| Crystal | Case | Method | Remark | Result |
|---|---|---|---|---|
| SiBr₂CH₃* → CH₃* + SiBr₂* on Mo(110) | - | harmonic transition-state theory on r²SCAN+rVV10//rev-vdW-DF2 | the same calculation in rev-vdW-DF2 missed its lab check on barriers; the path may rise further; only an estimate, as no saddle converged; further bonds break past the saddle | log10(k_f/s⁻¹) at 200 °C 10.9; log10(k_f/s⁻¹) at 300 °C 11.1; log10(k_f/s⁻¹) at 400 °C 11.3; log10 of the backward rate constant in site⁻¹ s⁻¹ at 300 °C and unit coverages -3.5 |
| CH₂CHCC* dissociation to CHCHCC* + H* at the (101̄5) surface of ruthenium | - | harmonic transition-state theory on optB88-vdW//rev-vdW-DF2 | the same calculation in rev-vdW-DF2 missed its lab check on barriers | log10(k_f/s⁻¹) at 200 °C 7.0; log10(k_f/s⁻¹) at 300 °C 8.1; log10(k_f/s⁻¹) at 400 °C 8.8; log10 of the backward rate constant in site⁻¹ s⁻¹ at 300 °C and unit coverages 7.6 |
| the reaction BH2OC(CH3)(CHC(CH3)(O))* → acac* + BH2* on Rh(111) | acac: acetylacetonate | harmonic transition-state theory on rev-vdW-DF2 | this method missed its lab check on barriers | log10(k_f/s⁻¹) at 200 °C 6.8; log10(k_f/s⁻¹) at 300 °C 7.9; log10(k_f/s⁻¹) at 400 °C 8.6; log10 of the backward rate constant in site⁻¹ s⁻¹ at 300 °C and unit coverages 8.3; log10 of the reactive sticking coefficient at 300 °C 0.0 |
| surface reaction Al(C₂H₅)₃_ads → Al(C₂H₅)₂_ads + C₂H₅_ads at the Al/Ir-terminated (110) surface of IrAl | - | harmonic transition-state theory on r²SCAN+rVV10//rev-vdW-DF2 | the same calculation in rev-vdW-DF2 missed its lab check on barriers; a bond is so stretched that an adsorbate may be little more than its pieces; it probably has a faster way to split; no saddle, as the path falls straight to the products | log10(k_f/s⁻¹) at 200 °C 12.3; log10(k_f/s⁻¹) at 300 °C 12.3; log10(k_f/s⁻¹) at 400 °C 12.3 |
| dissociation step CN(a) → C(a) + N(a) on Ir(111) with a pre-existing adlayer of 3.9 C atoms per nm² | slab cell with a surface area of 1.03 nm² | harmonic transition-state theory on optB88-vdW//rev-vdW-DF2 | the same calculation in rev-vdW-DF2 missed its lab check on clean surfaces' barriers; the barrier may be too high, as the path starts above the reactants' lowest state; the layer rearranges into a higher form than its reference, and a lower one may exist; the search may have missed a lower arrangement of the layer | log10(k_f/s⁻¹) at 200 °C -13.0; log10(k_f/s⁻¹) at 300 °C -8.6; log10(k_f/s⁻¹) at 400 °C -5.6; log10 of the backward rate constant in site⁻¹ s⁻¹ at 300 °C and unit coverages -1.5 |
| reaction Cu(hfac)* → Cu* + hfac* on Al-terminated θ-CuAl2(001) | hfac: hexafluoroacetylacetonate | harmonic transition-state theory on r²SCAN+rVV10//rev-vdW-DF2 | the same calculation in rev-vdW-DF2 missed its lab check on barriers; the surface itself rearranges; an earlier saddle may be higher | log10(k_f/s⁻¹) at 200 °C 6.6; log10(k_f/s⁻¹) at 300 °C 7.5; log10(k_f/s⁻¹) at 400 °C 8.2; log10 of the backward rate constant in site⁻¹ s⁻¹ at 300 °C and unit coverages 6.6 |
| reaction Ti(CH3NCH2)* → Ti* + CH3NCH2* on Al-terminated γ-TiAl(110) | - | harmonic transition-state theory on optB88-vdW//rev-vdW-DF2 | the same calculation in rev-vdW-DF2 missed its lab check on barriers; the surface itself rearranges; a much lower path may exist | log10(k_f/s⁻¹) at 200 °C -5.0; log10(k_f/s⁻¹) at 300 °C -1.9; log10(k_f/s⁻¹) at 400 °C 0.3; log10 of the backward rate constant in site⁻¹ s⁻¹ at 300 °C and unit coverages 7.7 |
| *NH₃ + *Br → *NH₂ + *HBr on the mixed Al/Sc-terminated Al₃Sc(111) surface | - | harmonic transition-state theory on r²SCAN+rVV10//rev-vdW-DF2 | the same calculation in rev-vdW-DF2 missed its lab check on barriers | log10(k_f/s⁻¹) at 200 °C, per site at unit coverages -4.4; log10(k_f/s⁻¹) at 300 °C, per site at unit coverages -1.6; log10(k_f/s⁻¹) at 400 °C, per site at unit coverages 0.3; log10 of the backward rate constant in site⁻¹ s⁻¹ at 300 °C and unit coverages 10.8 |
| HCl* + O* → OH* + Cl* on NiAl (110), mixed Al–Ni terminated surface | - | harmonic transition-state theory on r²SCAN+rVV10//rev-vdW-DF2 | the same calculation in rev-vdW-DF2 missed its lab check on barriers; a lower minimum lies just before the saddle | log10(k_f/s⁻¹) at 200 °C, per site at unit coverages 13.0; log10(k_f/s⁻¹) at 300 °C, per site at unit coverages 12.7; log10(k_f/s⁻¹) at 400 °C, per site at unit coverages 12.5 |
| reaction Mo((CH3)3CN)2* → Mo(CH3C(CH2)(CH3)N)((CH3)3CN)* + H* on Si-terminated tetragonal MoSi2(112) | - | harmonic transition-state theory on rev-vdW-DF2 | this method missed its lab check on barriers | log10(k_f/s⁻¹) at 200 °C -4.5; log10(k_f/s⁻¹) at 300 °C -1.5; log10(k_f/s⁻¹) at 400 °C 0.7; log10 of the backward rate constant in site⁻¹ s⁻¹ at 300 °C and unit coverages -6.7 |
| the reaction SiH2N(C(CH3)(NCH3))(CH3)* → Me-amd* + SiH2* on Ru/Si-terminated CsCl-type RuSi(110) | Me-amd: N,N'-dimethylacetamidinate | harmonic transition-state theory on rev-vdW-DF2 | this method missed its lab check on barriers | log10(k_f/s⁻¹) at 200 °C 5.8; log10(k_f/s⁻¹) at 300 °C 7.0; log10(k_f/s⁻¹) at 400 °C 7.8; log10 of the backward rate constant in site⁻¹ s⁻¹ at 300 °C and unit coverages 9.1 |
| surface step TaBr₅* + AlCl₃* → AlBrCl₃* + TaBr₄* on the aluminum-terminated (110) face of Al₃Ta | - | harmonic transition-state theory on r²SCAN+rVV10//rev-vdW-DF2 | the same calculation in rev-vdW-DF2 missed its lab check on barriers; close to its periodic image, so may depend on the cell's size; further bonds break past the saddle | log10(k_f/s⁻¹) at 200 °C, per site at unit coverages 4.9; log10(k_f/s⁻¹) at 300 °C, per site at unit coverages 6.1; log10(k_f/s⁻¹) at 400 °C, per site at unit coverages 6.9; log10 of the backward rate constant in site⁻¹ s⁻¹ at 300 °C and unit coverages -0.2 |
| surface reaction Co(CO)₂_ads → Co(CO)_ads + CO_ads at the Co/Si-terminated (100) surface of CoSi | - | harmonic transition-state theory on RPBE//rev-vdW-DF2 | no saddle was found on the path | log10(k_f/s⁻¹) at 200 °C 9.9; log10(k_f/s⁻¹) at 300 °C 10.6; log10(k_f/s⁻¹) at 400 °C 11.1; log10 of the backward rate constant in site⁻¹ s⁻¹ at 300 °C and unit coverages 10.7 |